First-principles data

an independent-particle absorption spectrum (r2SCAN, shifted to HSE06's gap) run on Au3Rb3Sb2 (R-3m) finished: electronic contribution to the relative permittivity at the independent-particle level = 8.36, polarization anisotropy of the absorption onset = 0.14 eV, calculated offset of the absorption edge above Eg = 0.46 eV
an independent-particle absorption spectrum (r2SCAN+rVV10, shifted to HSE06's gap) run on delafossite CuGaO2 (R-3m) finished: electronic contribution to the relative permittivity at the independent-particle level = 4.59, polarization anisotropy of the absorption onset = 0.05 eV, calculated offset of the absorption edge above Eg = 1.93 eV